ScPtGaGe (C2/m) by r2SCAN meta-GGA → nearest-neighbour spacing d(Ge–Ge) 2.51 angstrom, Pt–Ga nearest-neighbor distance 2.57 angstrom, Sc–Pt nearest-neighbor distance 2.80 angstrom
Rh3Zn2Ga (Cmmm) by r2SCAN meta-GGA → imaginary dielectric function ε2 (interband only) at 3 eV 12, imaginary dielectric function ε2 (interband only) at 5 eV 4.1